Calculated properties

Within r2SCAN+rVV10, Tl3ErBr6 (space group #5) is found to have a CBM effective mass of 0.71 m₀. Within r²SCAN, KNa3TcO5 (space group #12) is found to have a CBM effective mass of 7.20 m₀. NaI·2H2O (space group #2) was studied in r2SCAN+rVV10, where its CBM effective mass equals 0.40 m₀. huntite-type HoAl3(BO3)4 was studied in r²SCAN, where its CBM effective mass equals 2.90 m₀. Within r2SCAN+rVV10, NbCl4 (space group #12) is found to have a CBM effective mass of 2.70 m₀. Within HSE06 + spin-orbit coupling, PtSnTe (space group #29) is found to have a CBM effective mass of 0.42 m₀. Ag3OsF8 (space group #3) was studied in r2SCAN+rVV10, where its CBM effective mass equals 38.00 m₀. Within r2SCAN+rVV10, C7H5AlCl2O2 (space group #2) is found to have a CBM effective mass of 6.80 m₀. Within r2SCAN+U, Li5Mn2CrO8 (space group #12) is found to have a CBM effective mass of 3.90 m₀. C5H9DyN2O8 (space group #20) was studied in r2SCAN+rVV10, where its CBM effective mass equals 6.50 m₀. Within r²SCAN, Eu3GdV4O16 (space group #21) is found to have a CBM effective mass of 32.00 m₀. Rb2HgTiS4 (space group #70) was studied in r2SCAN+rVV10, where its CBM effective mass equals 5.50 m₀. K3Sn(HF2)F6 (space group #15) was studied in r²SCAN, where its CBM effective mass equals 0.82 m₀. C11H11NO2 (space group P21) was studied in r2SCAN+rVV10, where its CBM effective mass equals 11.00 m₀. downeyite (SeO2) was studied in r2SCAN+rVV10, where its CBM effective mass equals 0.73 m₀. InCrS3 (space group #36) was studied in r2SCAN+rVV10, where its CBM effective mass equals 10.00 m₀. Within r²SCAN, scheelite-type CaMoO4 (space group I41/a) is found to have a CBM effective mass of 3.00 m₀. AgHgVO4 (space group #5) was studied in r²SCAN, where its CBM effective mass equals 1.50 m₀. Within r²SCAN, La2LuSbO7 (space group #74) is found to have a CBM effective mass of 0.53 m₀. CsKHfS3 (space group C2/c) was studied in r2SCAN+rVV10, where its CBM effective mass equals 1.80 m₀. Within r2SCAN+rVV10, alpha-Zr(HPO4)2·H2O is found to have a CBM effective mass of 10.00 m₀. Within r2SCAN+U, CoTe2O5 (space group Pnma) is found to have a CBM effective mass of 1.60 m₀. BaMgHgF6 (space group Imma) was studied in r²SCAN, where its CBM effective mass equals 0.69 m₀. NaLiMoBr6 (space group #163) was studied in r2SCAN+U+rVV10, where its CBM effective mass equals 0.93 m₀.